Calculated properties

trigonal TiSiC2 (space group P3m1, trigonal), in the HfSiC2 lattice by DFT-PBE -> ⟨d_NN⟩ 2.022 Å, mean bond length between the Ti site and its 4 nearest neighbours 2.092 Å
ZnTe (space group P63/mmc), on the lattice of MnTe by DFT-PBEsol -> ⟨d_NN⟩ 2.781 Å, mean bond length between the Zn site and its 8 nearest neighbours 2.866 Å
rhombohedral ordered Na0.5Li0.5Ta0.5Nb0.5O3 (space group R3, rhombohedral), +3% biaxial strain parallel to (11-20), zero out-of-plane strain by DFT-PBE -> ⟨d_NN⟩ 1.966 Å, minimum first-shell coordination distance d_min of Li 2.081 Å, longest center-to-vertex distance in the Li coordination polyhedron 2.653 Å
orthorhombic TiNbO4 (space group Pca21, orthorhombic), -3.6% biaxial strain parallel to (100), zero out-of-plane strain by DFT-PBE -> ⟨d_NN⟩ 1.925 Å, minimum first-shell coordination distance d_min of Ti 1.898 Å, longest center-to-vertex distance in the Ti coordination polyhedron 2.090 Å
rutile TiO2 (space group P42/mnm, tetragonal), uniaxial [001] strain of +2%, laterally clamped by DFT-PBEsol -> ⟨d_NN⟩ 1.963 Å, minimum first-shell coordination distance d_min of O 1.963 Å, longest center-to-vertex distance in the O coordination polyhedron 1.982 Å
Hf3Se5Te, two-dimensional structure, isotropic in-plane strain of -1.2% by DFT-PBE -> ⟨d_NN⟩ 2.690 Å, vertical height h between the lowest and highest atoms 3.502 Å, minimum first-shell coordination distance d_min of Hf 2.656 Å, longest center-to-vertex distance in the Hf coordination polyhedron 2.904 Å
CaI2, sheet by DFT-PBEsol -> ⟨d_NN⟩ 3.110 Å, vertical height h between the lowest and highest atoms 3.526 Å, length of lattice vector a 4.438 Å, mean bond length between the Ca site and its 6 nearest neighbours 3.110 Å
rhombohedral LaNi2Si (space group R-3m, rhombohedral), [0001], [11-20] shear strain component = +1.12% by DFT-r2SCAN -> ⟨d_NN⟩ 2.508 Å, minimum first-shell coordination distance d_min of Si 2.348 Å, longest center-to-vertex distance in the Si coordination polyhedron 2.352 Å
monoclinic La2YLuO6 (space group Pm, monoclinic), uniaxial [010] strain of -3.6%, laterally clamped by DFT-PBE -> ⟨d_NN⟩ 2.277 Å, minimum first-shell coordination distance d_min of Y 2.221 Å, longest center-to-vertex distance in the Y coordination polyhedron 2.663 Å
rhombohedral ordered Hf0.6Zr0.4C (space group R-3m, rhombohedral), uniaxial [0001] strain of +2%, laterally clamped by DFT-PBEsol -> ⟨d_NN⟩ 2.328 Å, minimum first-shell coordination distance d_min of Zr 2.342 Å, longest center-to-vertex distance in the Zr coordination polyhedron 2.346 Å
MoSSe (space group P-6m2), +4.5% shear strain between [11-20] and [1-100] by PBE+D3(BJ) -> ⟨d_NN⟩ 2.447 Å, minimum first-shell coordination distance d_min of Se 2.499 Å, longest center-to-vertex distance in the Se coordination polyhedron 2.529 Å
orthorhombic Ti3MoSi3Ge (space group Pmm2, orthorhombic), +2.4% biaxial strain parallel to (001), zero out-of-plane strain by DFT-PBEsol -> ⟨d_NN⟩ 2.581 Å, minimum first-shell coordination distance d_min of Ge 2.629 Å, longest center-to-vertex distance in the Ge coordination polyhedron 2.954 Å
monoclinic MgPb4S3Se2 (space group Cm, monoclinic), [001], [010] shear strain component = +1.5% by DFT-r2SCAN -> ⟨d_NN⟩ 2.787 Å, minimum first-shell coordination distance d_min of S 2.626 Å, longest center-to-vertex distance in the S coordination polyhedron 3.167 Å
LaYTa2O8 (space group P2), +3% shear strain between [010] and [100] by DFT-PBE -> ⟨d_NN⟩ 2.004 Å, minimum first-shell coordination distance d_min of O 1.881 Å, longest center-to-vertex distance in the O coordination polyhedron 2.223 Å
Ni3AgCu2Sn2 (space group Pmm2), +3.6% biaxial strain in the (001) plane, other dimensions held by DFT-PBE -> ⟨d_NN⟩ 2.683 Å, minimum first-shell coordination distance d_min of Cu 2.694 Å, longest center-to-vertex distance in the Cu coordination polyhedron 3.219 Å
cubic TiRuTe (space group F-43m, cubic), +4.5% biaxial strain parallel to (111), zero out-of-plane strain by DFT-r2SCAN -> ⟨d_NN⟩ 2.647 Å, minimum first-shell coordination distance d_min of Ru 2.618 Å, longest center-to-vertex distance in the Ru coordination polyhedron 2.758 Å
monoclinic Al3B5N4As4 (space group Cm, monoclinic), in the Al3B5N4P4 lattice by DFT-PBE -> ⟨d_NN⟩ 1.722 Å, average first-shell bond length around the As site 2.316 Å
LiMgAs (space group P4/nmm), on the lattice of LiMgSb by DFT-PBEsol -> ⟨d_NN⟩ 2.747 Å, mean bond length between the As site and its 9 nearest neighbours 2.909 Å
Co2Ag2Al3 (space group Cm), +2% uniaxial strain along [001], other dimensions held by DFT-PBE -> ⟨d_NN⟩ 2.501 Å, minimum first-shell coordination distance d_min of Ag 2.611 Å, longest center-to-vertex distance in the Ag coordination polyhedron 3.299 Å
honeycomb Na2IrO3, uniaxial [010] strain of +2.4%, laterally clamped by DFT-PBEsol -> ⟨d_NN⟩ 2.121 Å, minimum first-shell coordination distance d_min of Ir 2.035 Å, longest center-to-vertex distance in the Ir coordination polyhedron 2.051 Å
ZrSSe, two-dimensional structure, in the PtSSe lattice by DFT-PBE -> ⟨d_NN⟩ 2.597 Å, vertical height h between the lowest and highest atoms 3.096 Å, mean bond length between the Zr site and its 6 nearest neighbours 2.621 Å
orthorhombic ordered W0.5Mo1.5N (space group Imm2, orthorhombic), +3% biaxial strain parallel to (001), zero out-of-plane strain by DFT-PBEsol -> ⟨d_NN⟩ 2.102 Å, minimum first-shell coordination distance d_min of W 2.091 Å, longest center-to-vertex distance in the W coordination polyhedron 2.165 Å
rhombohedral ordered Sn0.5Ge0.5Se (space group R-3m, rhombohedral), uniaxial [1-100] strain of +1.5%, laterally clamped by DFT-PBE -> ⟨d_NN⟩ 2.906 Å, minimum first-shell coordination distance d_min of Sn 3.010 Å, longest center-to-vertex distance in the Sn coordination polyhedron 3.030 Å
hexagonal ordered Ta0.2Nb0.8C (space group P-6m2, hexagonal), in the TaNb4N5 lattice by DFT-r2SCAN -> ⟨d_NN⟩ 2.229 Å, mean bond length between the C site and its 6 nearest neighbours 2.230 Å
R8 Si, +1% biaxial strain parallel to (0001), zero out-of-plane strain by DFT-PBEsol -> ⟨d_NN⟩ 2.369 Å, minimum first-shell coordination distance d_min of Si 2.365 Å, longest center-to-vertex distance in the Si coordination polyhedron 2.424 Å
trigonal Ag2ZnSiH8 (space group P3m1, trigonal), in the Ag2ZnGeH8 lattice by DFT-r2SCAN -> ⟨d_NN⟩ 1.603 Å, mean bond length between the Si site and its 4 nearest neighbours 1.496 Å
BiSbSe2Te, two-dimensional structure, isotropic in-plane strain of +2% by DFT-PBE -> ⟨d_NN⟩ 2.941 Å, vertical height h between the lowest and highest atoms 7.093 Å, minimum first-shell coordination distance d_min of Bi 2.901 Å, longest center-to-vertex distance in the Bi coordination polyhedron 3.274 Å
SnS, two-dimensional structure by DFT-PBEsol -> ⟨d_NN⟩ 2.557 Å, vertical height h between the lowest and highest atoms 2.833 Å, length of lattice vector a 4.044 Å, length of lattice vector b 4.090 Å, mean bond length between the Sn site and its 3 nearest neighbours 2.707 Å
RuCoNi2Si8 (space group P2/m), +2.4% biaxial strain in the (001) plane, other dimensions held by DFT-PBE -> ⟨d_NN⟩ 2.375 Å, minimum first-shell coordination distance d_min of Ni 2.392 Å, longest center-to-vertex distance in the Ni coordination polyhedron 2.444 Å
trigonal Ge2Sc2Te5 (space group P-3m1, trigonal), in the Ge2Au2Te5 lattice by DFT-PBEsol -> ⟨d_NN⟩ 2.820 Å, mean bond length between the Sc site and its 6 nearest neighbours 2.855 Å
trigonal Mo3ReS6Se2 (space group P3m1, trigonal), +4.5% biaxial strain parallel to (0001), zero out-of-plane strain by PBE+D3(BJ) -> ⟨d_NN⟩ 2.444 Å, minimum first-shell coordination distance d_min of S 2.383 Å, longest center-to-vertex distance in the S coordination polyhedron 2.438 Å
Co2HfSi2 (space group I4/mmm), +2.4% uniaxial strain along [001], other dimensions held by DFT-PBEsol -> ⟨d_NN⟩ 2.358 Å, minimum first-shell coordination distance d_min of Si 2.232 Å, longest center-to-vertex distance in the Si coordination polyhedron 2.361 Å